Simulation summary

Sr4BiPI2 (space group P2/m) by r2SCAN shifted to the HSE06 gap with spin–orbit coupling → calculated absorption onset relative to the band gap 0.30 eV, photon energy at which the direct absorption coefficient reaches 10 μm⁻¹ 2.36 eV, α_dir(589 nm) 6.6 per μm, ideal solar cell efficiency for a 0.5 μm thick absorber with direct absorption only 26.5 %
CoS6F2 (space group P-1) by r2SCAN+rVV10 shifted to the HSE06 gap → calculated absorption onset relative to the band gap 0.82 eV, photon energy at which the direct absorption coefficient reaches 10 μm⁻¹ 3.90 eV, α_dir(589 nm) 0.00 per μm, ideal solar cell efficiency for a 0.5 μm thick absorber with direct absorption only 4.9 %
Au3CuF9 (space group C2221) by r2SCAN shifted to the HSE06 gap → calculated absorption onset relative to the band gap 0.03 eV, photon energy at which the direct absorption coefficient reaches 10 μm⁻¹ 2.49 eV, ideal solar cell efficiency for a 0.5 μm thick absorber with direct absorption only 23.1 %
Bi2Se2IBr (space group P3m1) by r2SCAN shifted to the HSE06 gap with spin–orbit coupling → calculated absorption onset relative to the band gap 0.02 eV, photon energy at which the direct absorption coefficient reaches 10 μm⁻¹ 1.70 eV, α_dir(589 nm) 16 per μm, ideal solar cell efficiency for a 0.5 μm thick absorber with direct absorption only 28.7 %
CePH (space group P63/mmc) by r2SCAN shifted to the HSE06 gap → calculated absorption onset relative to the band gap 0.03 eV, photon energy at which the direct absorption coefficient reaches 10 μm⁻¹ 1.16 eV, α_dir(589 nm) 50 per μm, ideal solar cell efficiency for a 0.5 μm thick absorber with direct absorption only 26.9 %
CuCeBr6 (space group C2/m) by r2SCAN+rVV10 shifted to the HSE06 gap → calculated absorption onset relative to the band gap 0.19 eV, photon energy at which the direct absorption coefficient reaches 10 μm⁻¹ 2.11 eV, α_dir(589 nm) 8.9 per μm, ideal solar cell efficiency for a 0.5 μm thick absorber with direct absorption only 20.2 %
CuSm2RbS4 (space group Cmcm) by r2SCAN shifted to the HSE06 gap (remark: 4f levels left out) → calculated absorption onset relative to the band gap 1.27 eV, photon energy at which the direct absorption coefficient reaches 10 μm⁻¹ 3.52 eV, α_dir(589 nm) 0.69 per μm, ideal solar cell efficiency for a 0.5 μm thick absorber with direct absorption only 11.1 %
MnCs4SbCl12 (space group P4/mmm) by r2SCAN+U+rVV10 shifted to the HSE06 gap → calculated absorption onset relative to the band gap 0.12 eV, photon energy at which the direct absorption coefficient reaches 10 μm⁻¹ 2.36 eV, α_dir(589 nm) 0.66 per μm, ideal solar cell efficiency for a 0.5 μm thick absorber with direct absorption only 15.4 %